Simulation summary

The reaction Mo(CO)6 → Mo(CO)5* + CO on Cl-covered m-HfO2(-111) (terminal: 2.3 nm⁻², bridging: 6.9 nm⁻²) (1.31 nm² cell, gas at 10 Pa) was studied in transition-state theory on ωB97M-V//r2SCAN+rVV10 (remark: r2SCAN+rVV10 missed its lab check on sticking probabilities; includes the strain of a crowded layer), where its log10 of the net rate per site in s⁻¹ at 150 °C, for this reaction in the absence of competing ones equals -9.7, its log10 of the net rate per site in s⁻¹ at 250 °C, for this reaction in the absence of competing ones equals -7.6, its log10 of the net rate per site in s⁻¹ at 350 °C, for this reaction in the absence of competing ones equals -6.2 and its log10 of the net rate per site in s⁻¹ at 450 °C, for this reaction in the absence of competing ones equals -5.1.